DFT results

Crystal	System	Method	Remark	Gas-phase electronic part of the Gibbs energy barrier at 25 °C [kJ/mol]	Continuum solvation part of the Gibbs energy barrier at 25 °C [kJ/mol]	Zero-point part of the Gibbs energy barrier at 25 °C [kJ/mol]	Thermal enthalpy part of the Gibbs energy barrier at 25 °C [kJ/mol]	Entropic (-TΔS) part of the Gibbs energy barrier at 25 °C [kJ/mol]
H₃O⁺-mediated Si–O bond hydrolysis in Si(OSiH₃)(OH)₂–OSiH₃ (SiO₂ cluster model) in aqueous solution	with 6 extra explicit water molecules and 1 M etchant, via an associative route	ωB97M-V/SMD//B3LYP-D4	this method missed its lab check; probably too high, as the hydronium must stay beside the bond	-20.0	24.4	9.8	-4.9	69.2